Calculated properties

At the PBEsol level, Cs₂PdH₆ (space group #225) shows a formation energy from the elements of -0.29 eV atom⁻¹.
At the r2SCAN+rVV10 level, Ta₄Cr₃C₇ (space group #146) shows a formation energy from the elements of -0.43 eV atom⁻¹.
According to r2SCAN+SOC, Ta3Mo3C4 (space group P4mm) (remark: doubtful: it includes the strain energy of another functional's geometry) has a formation energy from the elements of -0.37 eV atom⁻¹.
According to r2SCAN, AlB₄N₄P (space group #8) has a formation energy from the elements of -0.87 eV atom⁻¹.
According to r2SCAN, Nb₂VMo₅ (space group #139) has a formation energy from the elements of -0.10 eV atom⁻¹.
According to optB86b-vdW, WMo₄Rh₅ (space group #123) (remark: doubtful: it includes the strain energy of another functional's geometry) has a formation energy from the elements of -0.19 eV atom⁻¹.
According to LDA, CaSn₂S₅ (space group #59) (remark: doubtful: it includes the strain energy of another functional's geometry) has a formation energy from the elements of -0.83 eV atom⁻¹.
According to rVV10, a free-standing 2D crystal of Zr₂VTe₆ (space group #12) (1 layer) has a formation energy from the elements of -0.49 eV atom⁻¹.
According to HSE06, B₅N₄P (space group #82) has a formation energy from the elements of -0.75 eV atom⁻¹.
At the r2SCAN+D3(BJ) level, Li2MgSnS4 (space group Pc) (remark: doubtful: it includes the strain energy of another functional's geometry) shows a formation energy from the elements of -1.30 eV atom⁻¹.
According to r2SCAN-L, Mo3VS2Se6 (space group Pm) (remark: doubtful: it includes the strain energy of another functional's geometry) has a formation energy from the elements of -0.77 eV atom⁻¹.
According to PBEsol, Hf₅Ru₄In (space group #123) has a formation energy from the elements of -0.62 eV atom⁻¹.
According to PBEsol, V₃Al (space group #65) has a formation energy from the elements of -0.09 eV atom⁻¹.
In the lab, SrAl2O4 (α, P21) shows a formation enthalpy of -2338.9 kJ/mol, or -3.463 eV/atom (298 K). According to r2SCAN+D3(BJ), SrAl₂O₄ (space group #40) (remark: doubtful: it includes the strain energy of another functional's geometry) has a formation energy from the elements of -3.34 eV atom⁻¹.
According to r2SCAN, Ba4AgAuO6 (space group Cmcm) has a formation energy from the elements of -2.09 eV atom⁻¹.
According to r2SCAN, TiW₃O₈ (space group #3) has a formation energy from the elements of -2.30 eV atom⁻¹.